DFT results

Calculations on Mg2GeS4 in P-3m1, #164 (in the unit cell of Mg2SiS4) with r²SCAN yield a bulk modulus of 65 GPa.
Calculations on BeZn3Te4 in I-42m, #121 with GGA-PBEsol yield a bulk modulus of 53 GPa.
Calculations on LiTaPt2 in P4/mmm, #123 with GGA-PBEsol yield a bulk modulus of 149 GPa.
Calculations on MgPtGa in I4mm, #107 with PET-OMat-S (machine-learned potential) yield a bulk modulus of 100 GPa.